| Formula | Symmetry | System | Functional | Remark | Result |
|---|---|---|---|---|---|
| CoCu3Ni4 | P4/mmm | - | EAM (force field) | - | bulk elastic modulus 153 GPa |
| Zr2IClBr4 | Cm | Cm order with 67% unlike pairs | vdW-DF-cx | doubtful: it includes the strain energy of another functional's geometry | ΔHf -1.76 eV/atom |
| ZrTeSe4 | C2/m, #12 | +1.5% biaxial strain in the (100) plane | PET-OMat-S+D3(BJ) (machine-learned potential) | - | ΔE vs. the undeformed cell 3.758 meV/atom; mean biaxial stress (tension positive) 1.524 GPa |
| Pt7In3 | C2/m, #12 | at 2.5 GPa | r2SCAN meta-GGA | - | d_max from Pt to its first coordination shell 2.933 Å; volume change -1.188 % |
| C2Cl4 | P21/c | at 2 GPa | rev-vdW-DF2 | - | average volume per atom 19.3 Å³ per atom |
| Cs2NaLaF6 | I4/m | - | HSE06 hybrid DFT | doubtful: it includes the strain energy of another functional's geometry | ΔHf -3.42 eV/atom |
| LuSbO4 | I41/a, #88 | - | MACE-MPA-0 (machine-learned potential) | without LO-TO splitting | highest optical phonon frequency at Γ 700 cm-1 |
| Sr2AgGa | R3m, #160 | - | DFT (PBEsol) | - | average DOS within approximately ±0.2 eV of the Fermi level 0.767 states/eV per atom; average Fermi velocity 3.509 10⁵ m/s |